Computed values

## (101)-oriented alpha-cristobalite SiO₂ with 4.9 Q3 Si-OH surface sites per nm², band of the O-H stretch of weakly hydrogen-bonded OH bonded to Hf and Si (one mode per cell) at the reacting site after the step Si-O-H* + HfCl4 → Si-O-HfCl3* + HCl (earlier: SiCl4 binds at O-H and loses Cl as HCl, then H2O replaces the grafted group's Cl with OH, releasing HCl (three times)), 1.6 nm² cell
r2SCAN+rVV10 results
remark: the product may have lower forms
average length of the bonds undergoing the stretching vibration: 0.975 Å
axial component of the bond's Cartesian interatomic force constant: 43.9 eV/Å²
hydrogen-bonded H···O separation: 2.45 Å

## amorphous 5:1:6 indium-gallium-zinc oxide, O atom (bonded to 4 In; 2.94 Å from the defect) at an O vacancy (charge +2; the missing O was bonded to 2 In and 2 Zn; nearest metals Zn at 2.1 Å, In at 2.2 Å, In at 2.6 Å, Zn at 2.8 Å and Zn at 3.1 Å)
HSE06 on r2SCAN geometries results
remark: such values missed their lab check; a learned potential made the glass
¹⁷O quadrupolar coupling constant C_Q: 4.87 MHz

## SiH₃SiHSiH₃ adsorbed on the Si-terminated TaSi₂(101̄2) surface pre-covered by 6.5 I nm⁻², 1.53 nm² cell
r2SCAN+rVV10//rev-vdW-DF2 results
remark: the same calculation in rev-vdW-DF2 missed its lab check on clean surfaces; the surface itself rearranges; the layer rearranges into a higher form than its reference, and a lower one may exist; an adsorbate has partly split; the search may have missed a lower arrangement of the layer
formation energy w.r.t. SiH₄(g) + H₂(g): 0.59 eV

## polar orthorhombic (Pca21) HfO₂ with Y on 6.25% of the cation sites and V on 6.25% of the cation sites, stress-free, one quasi-random Hf28Y2V2O64 cell, single domain, axis 1 the long one and 3 along the polarization as counted from fluorite
LDA results
remark: not checked against measurements
piezoelectric strain constant d31: -10.2 pm/V
piezoelectric strain constant d32: -2.3 pm/V
piezoelectric strain constant d15: -7.8 pm/V
piezoelectric strain constant d24: 6.3 pm/V

## amorphous In-Ga oxide (In:Ga = 1:2), O atom (bonded to 2 In and 2 Ga; 3.81 Å from the defect) at an O vacancy with two H 3.5 and 4.1 Å away (charge 0; as two H on metals; the missing O was bonded to 1 In and 2 Ga; the metals nearest to the vacant site are Ga at 2.0 Å, In at 2.0 Å, Ga at 2.3 Å, In at 3.0 Å and In at 3.5 Å)
r2SCAN results
remark: not checked against measurements; a learned potential made the glass; with the core hole its sign may differ
initial-state contribution to the O 1s binding energy shift from the average over O atoms in the defect-free film: -0.11 eV
initial-state O 1s core-level shift (CLS) from the same atom's binding energy in the pristine structure: -0.07 eV

## conversion of adsorbed Hf(NH)F₃ to adsorbed Hf(HF)NF₂ on the Hf/N-terminated HfN(100) surface
harmonic transition-state theory on optB88-vdW//rev-vdW-DF2 results
remark: the same calculation in rev-vdW-DF2 missed its lab check on barriers; probably too high; no saddle, and the path may rise further
log10 of the forward rate constant in s⁻¹ at 200 °C: -18.7
log10 of the forward rate constant in s⁻¹ at 300 °C: -13.0
log10 of the forward rate constant in s⁻¹ at 400 °C: -9.0

## hydroxylated α-Al2O3(0001), with 15.3 bridging OH per nm², reaction O-H* + Cu(acac)2 → O-Cu(acac)* + Hacac (first ligand exchange), 1.37 nm² cell
HSE06-D3(BJ)//r2SCAN+rVV10 results
remark: not checked against measurements
ΔE_ads before reaction (negative if bound): -2.04 eV
E_rxn (separated products vs. separated reactants): 0.18 eV
energy of the separated products relative to the separated reactants, at the best site found: -0.20 eV
energy of reaction from isolated reactants to adsorbed products, before any product desorbs: -0.81 eV
E_des (product): 0.99 eV

## F-43m AlP host with tellurium incorporated at 3.12% of the phosphorus lattice positions (7.6×10²⁰ cm⁻³), periodic array of neutral dopants, at the undoped r2SCAN lattice, no spin-orbit coupling
HSE06 on r2SCAN geometries results
remark: this method missed its lab check
calculated shift in bandgap energy from the undoped to the doped crystal (host-like band edges): -0.045 eV